HISS predicts that the O-site N dopant in amorphous InGaZnO (In/Ga/Zn = 5/1/6) (averaged over sites, EF = CBM, ½N2 and ½O2 references) (remark: a learned potential made the glass; not checked against measurements, and a related check on crystals missed) has a charged-state formation energy (q = +1) of 5.80 eV and a charged-state formation energy (q = -1) of 3.98 eV.
DD-PBE0 gives interstitial O2 in low-density a-InGaZnO4 (5.24 g/cm³) (site next to a void, relaxing at q = 0 to triplet O2 with no O–metal bonds, Fermi level at the CBM, referenced to gas-phase O2) (remark: a learned potential made the glass; not checked against measurements, and a related check on crystals missed; without dispersion; one site in one model) a charged-state formation energy (q = 0) of 0.29 eV, a charged-state formation energy (q = -1) of -0.26 eV and a charged-state formation energy (q = -2) of -0.93 eV.
DD-PBE0 predicts that F interstitial in amorphous In-Ga-Zn-O (In:Ga:Zn = 2:1:3) (fluoride bridging three Zn atoms when the charge is -1, Zn–F bonds 1.97 Å, 2.05 Å and 2.45 Å long, EF at the conduction band bottom, F chemical potential taken from ½F2) (remark: a learned potential made the glass; not checked against measurements; one site in one model) has a charged-state formation energy (q = -1) of -3.27 eV.
RPBE//rev-vdW-DF2 predicts that AlH(CH3)2Cl adsorbed on the Al/Ir-terminated IrAl(110) surface (remark: the same calculation in rev-vdW-DF2 missed its lab check; a bond is so stretched that an adsorbate may be little more than its pieces) has a formation energy referenced to solid Al and gas-phase CH4, HCl and H2 of -1.04 eV.
optB88-vdW//rev-vdW-DF2 predicts that C2H5_ads on molybdenum (111) (remark: the same calculation in rev-vdW-DF2 missed its lab check) has a ΔEf [CH4(g)/H2(g) reference] of 0.62 eV.
rev-vdW-DF2 gives Ti(HN(CH3)2)(N(CH3)2)N adsorbed on N/Ti-terminated TiN(100) (remark: this method missed its lab check) a formation energy referenced to solid Ti and gas-phase CH4, NH3 and H2 of 1.31 eV.
HSE06 (relaxed in HSE06) predicts that an H2O impurity (one molecule, intact or as two OH) in amorphous 1:1:2 In-Ga-Zn oxide (at a site beside a void where it rests at charge 0 as two hydroxyls, with O bonded to Ga at 1.87 Å, Zn at 2.03 Å, and O bonded to Zn at 2.04 Å, Zn at 2.19 Å, In at 2.19 Å, Fermi level at the conduction band minimum, against water vapour) (remark: a learned potential made the glass; not checked against measurements, and a related check on crystals missed; without dispersion; one site in one model; includes a lasting rearrangement of the glass) has a charged-state formation energy (q = 0) of -0.76 eV.
rev-vdW-DF2 predicts that CCHCCHCO_ads on cobalt (0001) (remark: this method missed its lab check) has a formation energy relative to CH4(g), H2O(g) and H2(g) of 6.21 eV.
optB88-vdW//rev-vdW-DF2 gives Al(N(CH3)3) adsorbed on Rh(111) precovered with 9.9 AlCl per nm² (1.01 nm² surface supercell) (remark: the same calculation in rev-vdW-DF2 missed its lab check on clean surfaces; an adsorbed state may be short-lived) a formation energy referenced to solid Al and gas-phase CH4, NH3 and H2 of 2.25 eV.
r²SCAN predicts that oxygen vacancy (V_O) close to the interface between amorphous HfO2 and amorphous InGaZnO4 (4.1 Å from interface 2 in a-InGaZnO4, coordinated by 1 Ga and 3 In, EF at the a-InGaZnO4 VBM, chemical potential referenced to O2 molecules) (remark: one site in one model; not checked against measurements) has a ΔHf (q = +1) of 2.16 eV and a ΔHf (q = 0) of 3.83 eV.
r2SCAN+rVV10//rev-vdW-DF2 gives RuCl2 adsorbed on Ru/Si-terminated CsCl-type RuSi(110) (remark: the same calculation in rev-vdW-DF2 missed its lab check) a formation energy E_f with respect to solid ruthenium and gaseous HCl and H2 of -1.29 eV.
rev-vdW-DF2 gives atomic H coadsorbed with 13.6 preadsorbed F atoms per nm² on Ir(111) (1.03 nm² surface supercell) (remark: this method missed its lab check on clean surfaces) an E_form (ref. H2(g)) of -0.45 eV and a coverage-induced change in adsorption energy from the clean surface (positive if weaker) of 0.05 eV.
HISS gives the Cl dopant at the O site of amorphous In-Ga-O with cation ratio In:Ga = 1:5 (EF = EC, relative to ½Cl2 and ½O2, O site bonded in the pristine host to Ga at 1.91, 2.06 and 2.07 Å and In at 2.33 Å) (remark: a learned potential made the glass; not checked against measurements; one site in one model; includes a lasting rearrangement of the glass) a charged-state formation energy (q = +1) of 2.50 eV and a charged-state formation energy (q = -1) of 3.39 eV.
optB88-vdW//rev-vdW-DF2 gives CH2CN on Ni/Si-terminated NiSi(111) with 13.0 preadsorbed Si atoms per nm² (1.16 nm² surface supercell) (remark: the same calculation in rev-vdW-DF2 missed its lab check on clean surfaces) a formation energy relative to CH4(g), NH3(g) and H2(g) of 2.05 eV and a coverage-induced change in adsorption energy from the clean surface (positive if weaker) of 0.09 eV.
rev-vdW-DF2 gives NCH2CHN adsorbed on the Al/Ni-terminated NiAl(110) surface (remark: this method missed its lab check) a formation energy relative to NH3(g), CH4(g) and H2(g) of 2.50 eV.
r2SCAN+rVV10//rev-vdW-DF2 gives Co(cyclo[CCHCHCHCH])(CO)2 adsorbed on Si-terminated CoSi2(111) precovered with 1.3 Co(Cp) per nm² (1.49 nm² surface supercell) (remark: the same calculation in rev-vdW-DF2 missed its lab check on clean surfaces) a formation energy referenced to solid Co and gas-phase CH4, H2O and H2 of 10.02 eV.
RPBE//rev-vdW-DF2 predicts that NH_ads on platinum (111) (remark: the same calculation in rev-vdW-DF2 missed its lab check) has a ΔEf [NH3(g)/H2(g) reference] of 0.77 eV.
RPBE//rev-vdW-DF2 predicts that a cyclo[CH2CH2CH2CH2CH2CH] ring adsorbed on the Si-terminated TiSi2(111) surface (C54 structure) (remark: the same calculation in rev-vdW-DF2 missed its lab check) has a ΔEf [CH4(g)/H2(g) reference] of 5.50 eV.
r²SCAN predicts that V_O near the Al2O3/Ge(001) interface (3.4 Å into the amorphous Al2O3 from interface 2, the lower (001) face of Ge against Al2O3, at a site bonded to 3 Al, Fermi level at the VBM of Ge, against O2 molecules) (remark: one site in one model; a nearby site is lower; a lower state of another sort isn't counted; includes a wider rearrangement of the stack; not checked against measurements) has a ΔHf (q = 0) of 6.64 eV.
rev-vdW-DF2 predicts that CF2CCHC(CF2)O(ads) on Al-terminated CuAl2(001), θ phase (remark: this method missed its lab check; some starts fell apart, so it may be short-lived) has a formation energy referenced to gas-phase H2O, CH4, HF and H2 of 7.35 eV.
r2SCAN+rVV10//rev-vdW-DF2 gives Mo(HBr)(NH)Br3 adsorbed on Mo/N-terminated β-Mo2N(001) (remark: the same calculation in rev-vdW-DF2 missed its lab check) a formation energy referenced to solid Mo and gas-phase HBr, NH3 and H2 of -6.73 eV.
r²SCAN predicts that interstitial F in amorphous In-Ga-Zn oxide (In:Ga:Zn = 1:3:2) (at a site where it rests at charge -1 as a fluoride ion, with F bonded to Zn at 2.07 Å, Ga at 2.09 Å, Zn at 2.24 Å, Fermi level at the conduction band minimum, against ½F2) (remark: a learned potential made the glass; not checked against measurements; one site in one model) has a charged-state formation energy (q = -1) of -3.47 eV.
r²SCAN predicts that C_i near the SiO2/4H-SiC interface on the polar c-plane faces (0.9 Å into the amorphous SiO2 from interface 1, the Si face, (0001), of 4H-SiC against SiO2, bonded to 1 C + 1 O + 1 Si at charge +2, bonded to 1 C + 2 Si at charge -2, Fermi level at the VBM of 4H-SiC, against graphite) (remark: one site in one model; not checked against measurements) has a ΔHf (q = +1) of 0.18 eV.
HSE gives F interstitial in amorphous In-Zn-O (In:Zn = 2:1) (site of a twofold-coordinated fluoride anion at charge -1, F–Zn and F–In distances of 2.01 and 2.24 Å respectively, Fermi energy at the conduction band edge, with respect to ½F2) (remark: a learned potential made the glass; not checked against measurements; one site in one model) a charged-state formation energy (q = -1) of -3.37 eV.
rev-vdW-DF2 predicts that CH2CHCH_ads on nickel (111) (remark: this method missed its lab check) has a ΔEf [CH4(g)/H2(g) reference] of 2.55 eV.
HSE predicts that Cl interstitial in amorphous Ga-Zn-O (Ga:Zn = 5:1) (at a site where it relaxes in charge state -1 to a chloride ion with one Cl–Ga bond of 2.30 Å and two Cl–Zn bonds of 2.33 and 2.81 Å, Fermi level at the CBM, relative to ½Cl2) (remark: a learned potential made the glass; not checked against measurements; one site in one model; includes a lasting rearrangement of the glass) has a charged-state formation energy (q = -1) of -0.84 eV.
RPBE//rev-vdW-DF2 predicts that MoCl2* on Si-terminated Mo3Si(110) (remark: the same calculation in rev-vdW-DF2 missed its lab check) has a formation energy E_f with respect to solid molybdenum and gaseous HCl and H2 of -1.27 eV.
r2SCAN+rVV10//rev-vdW-DF2 gives CF2C(O)CHC(CF)O_ads on copper (111) (remark: the same calculation in rev-vdW-DF2 missed its lab check) a formation energy referenced to gas-phase H2O, CH4, HF and H2 of 11.15 eV.
HISS gives F interstitial in amorphous In-Ga-Zn-O (In:Ga:Zn = 2:2:1) (fluoride site in the -1 state, F–cation distances 2.20 Å (In), 2.28 Å (In), 2.29 Å (Zn), EF at the CB edge, w.r.t. ½F2) (remark: a learned potential made the glass; not checked against measurements; one site in one model) a charged-state formation energy (q = -1) of -3.53 eV.
optB88-vdW//rev-vdW-DF2 predicts that Ta(HF)N adsorbed on (10-11)-oriented ε-TaN terminated by nitrogen atoms (remark: the same calculation in rev-vdW-DF2 missed its lab check; some starts fell apart, so it may be short-lived) has a formation energy referenced to solid Ta and gas-phase HF, NH3 and H2 of -0.32 eV.
r2SCAN+rVV10//rev-vdW-DF2 predicts that CH3N(CH)CH adsorbed on the Al/Rh-terminated RhAl(110) surface (remark: the same calculation in rev-vdW-DF2 missed its lab check) has a formation energy relative to CH4(g), NH3(g) and H2(g) of 4.32 eV.
HSE gives self-localized holes in the peroxide configuration (q = +2) in an amorphous Ga-Zn-O network with 1 Ga to every 5 Zn (on atoms within a few Å of an O site at the top of the valence band, originally bonded to Zn at 1.93 Å, Zn at 2.01 Å, Zn at 2.04 Å, Zn at 2.08 Å, Fermi level at the conduction band minimum, against the perfect film) (remark: a learned potential made the glass; not checked against measurements, and a related check on crystals missed; one site in one model) a charged-state formation energy (q = +2) of 3.92 eV.